Calculated properties

| formula | symmetry | case | functional | remark | result | experiment |
|---|---|---|---|---|---|---|
| YGa3As2N2 | Pmm2 | - | PBEsol | - | V/N 17.5 A^3/atom | - |
| SrTaNO₂ | I4cm, No. 108 | - | B1WC | - | theoretical largest eigenvalue gap in the neighborhood of the Fermi level 2.649 eV; theoretical highest occupied to lowest unoccupied eigenvalue gap 2.649 eV | SrTaNO2 (perovskite, I4/mcm): optical gap = 2.1 eV (powder, from absorption onset wavelength, diffuse reflectance) |
| akimotoite (MgSiO₃) | - | ruthenium on the silicon site (Ru_Si), 1/14 substitution | r2SCAN | - | net spin magnetisation per cell 2 Bohr magnetons | - |
| Tl₃OAt | P6₃/mmc, No. 194 | neutral astatine self-interstitial (Atᵢ), supercell size: 30 atoms | r2SCAN | - | net spin magnetisation per cell 1 Bohr magnetons; maximum spin magnetic moment on a single atom 0.306 Bohr magnetons | - |
| titanium gold carbide (Ti₃AuC) | Pm3̄m, No. 221 | silicon on the carbon site (Si_C), 1/8 substitution | AM05 | doubtful: it includes the strain energy of another functional's geometry | substitution energy E_sub 4.36 eV | - |
| YZrPSe | R3m, No. 160 | - | PET-OMat-S (machine-learned potential) | - | lowest zone-center optical phonon frequency (negative if imaginary) 144.3 cm⁻¹ | - |
| In₃As₂Sb | Cmc2₁, No. 36 | - | PBEsol | - | Hill shear modulus 23.39 GPa; Young's modulus E in the Hill approximation 60.78 GPa; Poisson's ratio (Hill) 0.299; Vickers hardness (empirical model) 3.532 GPa; polycrystalline longitudinal sound velocity 3.803 km s⁻¹; polycrystalline transverse sound velocity 2.036 km s⁻¹ | - |
| AcZnAsO | P4/nmm, No. 129 | (101) slab, 11.3 Å thick film | HSE06 | - | average nearest-neighbor distance 2.443 angstrom; separation of the film's two opposite outermost atomic planes 10.33 angstrom; closest atom–atom distance 2.292 angstrom | - |
| Ti4Fe5Al | P4/mmm | - | PBEsol | - | elastic stiffness coefficient c33 397.8 GPa; elastic stiffness coefficient c44 80.60 GPa; Poisson's ratio (Hill) 0.284; polycrystalline longitudinal sound velocity 7.149 km s⁻¹; polycrystalline transverse sound velocity 3.928 km s⁻¹; Debye temperature Θ_D from the average sound velocity 566.1 K | - |
| Mn-Zn-Ga compound Mn₅ZnGa₂ | I4/mmm, No. 139 | - | HSE06 | doubtful: it includes the strain energy of another functional's geometry | E_form 0.33 eV/atom | - |
| AuCu₂SiS₄ | I4̄2m, No. 121 | (100) slab, 10.7 Å thick film | r2SCAN | - | density of electronic states g(E) within roughly 0.2 eV on either side of the Fermi level 0.616 states/eV per atom | - |
| cobalt platinum selenide (CoPtSe₄) | C2/m, No. 12 | 2D sheet, 2-layer slab | PBEsol+DMFT | - | theoretical energy gap 0.00 eV | - |
| Ba2Bi2O7 | Imma | Sr substituting for Ba (site 2 of 2), 1 in 8 | PBEsol | - | substitution energy E_sub -0.04 eV | - |
| Zr-Co-Ga compound Zr₃Co₂Ga₄ | P6̄, No. 174 | neutral antisite cobalt on the gallium sublattice (Co_Ga) (9-fold site), supercell size: 27 atoms | r2SCAN+rVV10 | - | density of electronic states g(E) within roughly 0.4 eV on either side of the Fermi level 0.661 states/eV per atom | - |
| ZrFeSb | P63mc | (11-20) surface, 8.6 Å film | PBEsol | doubtful: the cells may be in different spin or electronic states, so their differences needn't come from the stated change | density of electronic states g(E) within roughly 0.2 eV on either side of the Fermi level 0.965 states/eV per atom; degree of spin polarisation around E_F 14.16 % | - |
| Ti-Pd compound TiPd₄ | I4/m, No. 87 | - | HSE06 | - | density of electronic states g(E) within roughly 0.4 eV on either side of the Fermi level 0.632 states/eV per atom | - |
| magnesium gold gallium selenide (Mg₂AuGaSe₄) | I4̄2m, No. 121 | (100) slab, 11.9 Å thick film | PBEsol | - | electron affinity (EA) 4.94 eV | - |
| Mg4Pt2Ga3 | C2/m | - | r2SCAN | - | density of electronic states g(E) within roughly 0.2 eV on either side of the Fermi level 0.238 states/eV per atom | - |
| Ca₃Mg₆Sb₂PAs₃ | P31m, No. 157 | - | HSE06 | - | E_form -0.98 eV/atom | - |
| Rh-Co-Pt compound RhCo₅Pt₂ | I4/mmm, No. 139 | neutral vacancy on the rhodium sublattice (V_Rh), relative to the pure elements, supercell of 32 atoms | r2SCAN | - | ΔE_f 1.65 eV | - |
| Y-Sc-Rh compound Y₂ScRh₃ | Cmmm, No. 65 | (100) slab, 9.4 Å thick film | r2SCAN | - | average nearest-neighbor distance 2.800 angstrom; separation of the film's two opposite outermost atomic planes 7.330 angstrom; closest atom–atom distance 2.672 angstrom | - |
| Ti-Mo-Al compound TiMo₂Al₈ | Cm, No. 8 | zirconium on the titanium site (Zr_Ti), 1/5 substitution | r2SCAN | - | lattice parameter a 9.267 angstrom; cell parameter along the b axis 3.716 angstrom; c 9.976 angstrom; mean dopant-site bond length (CN = 12) 2.862 angstrom; ΔV_atom/V_atom 0.853 % | - |
| WFe4Zn | F-43m | Mn substituting for Fe, 1 in 16 | r2SCAN | - | lattice parameter a 6.681 angstrom; mean dopant-site bond length (CN = 6) 2.374 angstrom; ΔV_atom/V_atom -0.499 % | - |
| LaYNiCu | Amm2 | (010) surface, 7.5 Å film | r2SCAN | - | surface energy 1.11 J/m² | - |
| Ti-Pt-Pd compound Ti₂Pt₂Pd | P4/mbm, No. 127 | - | HSE06 | doubtful: it includes the strain energy of another functional's geometry | E_form -0.95 eV/atom | - |
| Al₂SiSe | I4̄2d, No. 122 | (110) slab, 8.0 Å thick film | HSE06 | - | theoretical energy gap 1.40 eV | - |
| BiSF | P3m1, No. 156 | 2D sheet, 3-layer slab | LDA | doubtful | ionisation energy 7.10 eV | - |
| Ti₄GaC₂S | P6̄m2, No. 187 | - | PET-OMAD-S (machine-learned potential) | - | bulk modulus B_0 152 GPa | - |
| LiSr3Ru2O9 | P-3 | - | vdW-DF2 | - | density of electronic states g(E) within roughly 0.4 eV on either side of the Fermi level 0.605 states/eV per atom | - |
| potassium lanthanum fluoride (K₃LaF₆) | C2/m, No. 12 | (010) slab, 13.3 Å thick film | HISS+SOC | doubtful: it includes the strain energy of another functional's geometry | surface energy 0.24 J/m² | - |
| beta-As₂Te₃ | - | sulfur on the arsenic site (S_As), 1/14 substitution | rVV10 | - | substitution energy E_sub 0.57 eV | - |
| In2GeTe | I-42d | - | PBEsol | - | E_form -0.10 eV/atom | - |